DFT results

[optB88-vdW//rev-vdW-DF2] cyclo[CH2CH2CH2CHCH] adsorbed on Si-terminated NbSi2(10-12) (remark: the same calculation in rev-vdW-DF2 missed its lab check on binding energies): Gibbs adsorption energy within the harmonic approximation at 200 °C and 10 Pa = 0.27 eV, Gibbs adsorption energy within the harmonic approximation at 300 °C and 10 Pa = 0.55 eV, Gibbs adsorption energy within the harmonic approximation at 400 °C and 10 Pa = 0.82 eV
[optB88-vdW//rev-vdW-DF2] cyclo[C(CHCH₂)CHCHCHCHCH](ads) on Ru(101̄1) (remark: the same calculation in rev-vdW-DF2 missed its lab check on binding energies): Gibbs adsorption energy within the harmonic approximation at 200 °C and 10 Pa = -2.29 eV, Gibbs adsorption energy within the harmonic approximation at 300 °C and 10 Pa = -1.97 eV, Gibbs adsorption energy within the harmonic approximation at 400 °C and 10 Pa = -1.65 eV
[r²SCAN+rVV10//rev-vdW-DF2] SiH3CH3 adsorbed on Si-terminated CoSi2(111) (remark: the same calculation in rev-vdW-DF2 missed its lab check on binding energies): Gibbs adsorption energy within the harmonic approximation at 200 °C and 10 Pa = 0.77 eV, Gibbs adsorption energy within the harmonic approximation at 300 °C and 10 Pa = 0.97 eV, Gibbs adsorption energy within the harmonic approximation at 400 °C and 10 Pa = 1.17 eV
[r²SCAN+rVV10//rev-vdW-DF2] BH₂OC(CH₃)(CHC(CH₃)(O)) on Rh(111) (remark: the same calculation in rev-vdW-DF2 missed its lab check on binding energies; some starts fell apart, so it may be short-lived; the slab's lower magnetic state isn't used): Gibbs adsorption energy within the harmonic approximation at 200 °C and 10 Pa = -1.13 eV, Gibbs adsorption energy within the harmonic approximation at 300 °C and 10 Pa = -0.83 eV, Gibbs adsorption energy within the harmonic approximation at 400 °C and 10 Pa = -0.53 eV